Crystal, Space group, System, Functional, Remark, Result
Zr3GaO, "Cmcm, No. 63", -, r²SCAN+rVV10, -, calculated electronic band gap 0.00 eV
MgCdPo2, "R3m, No. 160", -, r²SCAN+rVV10, -, ΔE_f -0.51 eV atom⁻¹
KLaTe4, P4/nbm, (310) surface, r²SCAN, -, E_surf 0.40 J/m2
LiAlS2, "Pna21, No. 33", -, "the study of doping limits (r²SCAN+rVV10, against HSE06's band edges)", -, n-type doping limit below the conduction band minimum 1.11 eV; p-type doping limit above the VBM 0.94 eV; larger of the n-type and p-type doping limits 1.11 eV
B27 TiSi (211), -, slab: large, r²SCAN, -, r2SCAN E_ad(CO) -2.03 eV
BaSnTeO6, P312, -, HSE06, -, calculated minimum vertical gap between the valence and conduction bands 4.65 eV
K3Pt7B2, "R-3m, No. 166", -, r²SCAN, -, magnetization M 0.00 Bohr magnetons per atom
Ca4Al6O13, I-43m, -, "the study of doping limits (r²SCAN, against HSE06's band edges)", -, n-type doping limit below the conduction band minimum -0.87 eV
Ba4MgSn11O16, "Pm, No. 6", -, r²SCANh, -, calculated electronic band gap 2.53 eV
YCu6Si2, "P4/mmm, No. 123", -, r²SCAN, -, calculated electronic band gap 0.00 eV
Sc2GeSe, R-3m, (10-14) surface, the study of adsorption in HSE06 (starting from r²SCAN's structures), -, adsorption energy E_ads of O at the HSE06 level -0.663 eV
Cs16AgCu15Se16, C2/m, -, HSEsol, -, calculated electronic band gap 2.44 eV
Zr2MoIn, P4/mmm, (001) surface, r²SCAN, "on the Zr side of (001), next to Zr", r²SCAN barrier height ΔE‡ for dissociating adsorbed NH3 0.72 eV; r2SCAN transition-state energy for NH3 dissociation -0.224 eV
Y4CoAl12, "Im-3m, No. 229", nonmagnetic calculation, r²SCAN, -, shear modulus μ 75.4 GPa; Young's modulus E 176 GPa
Ag16Ge7RuO24 (111), "P1, No. 1", -, r²SCAN, -, E_surf 0.66 J/m2
Na4MgSi2Se6, "C2, No. 5", -, r²SCAN, -, atomic volume 23.6 Å^3/atom
Mg16Ti7SnO32, "C2, No. 5", -, r²SCANh, -, atomic volume 10.7 Å^3/atom
V5SiC2, "I4/mcm, No. 140", -, PBEsol, -, ΔE_f -0.62 eV atom⁻¹
Cu2CdSnTe2S2, "Fmm2, No. 42", -, "the study of doping limits (r²SCAN+rVV10, against HSE06's band edges)", -, n-type doping limit below the conduction band minimum 0.16 eV; p-type doping limit above the VBM -0.11 eV; doping limit (lesser of n-type and p-type) -0.11 eV
Y4PtSe3, "Cmcm, No. 63", -, optB86b-vdW, -, magnetization M 0.00 Bohr magnetons per atom
Ca5Rh14B10, Fmmm, (110) surface, r²SCAN, -, E_surf 2.00 J/m2
InGaO3, "R-3, No. 148", carriers: electrons, HSE06, -, "HSE06 electron effective mass along the lightest direction 0.23 m_e; maximum eigenvalue of the electron effective mass tensor at the HSE06 level 0.23 m_e; assured conduction-band density of states effective mass at the HSE06 level 0.23 m_e; HSE06 Fermi surface complexity factor for electrons 1; assured electron complexity factor (HSE06) 1; smallest vertical energy difference, up to 5 eV, between the electron band and the next band near the conduction band edge in HSE06 3.97 eV"
Hf2IrAl8, "P4/mmm, No. 123", -, "r²SCAN, from the Fermi surface", -, average plasma frequency 4.89 eV
GaSiO3, "C2/c, No. 15", -, HSE06, -, calculated minimum vertical gap between the valence and conduction bands 4.29 eV